Calculated properties

crystal  symmetry  case  method  E_vac − E_CBM [eV]  expt.
Ta2O5  Cmmm  (110) surface, 3.7 Å film  PBEsol  4.0  Ta2O5 (phase not stated): electron affinity = 3.2 eV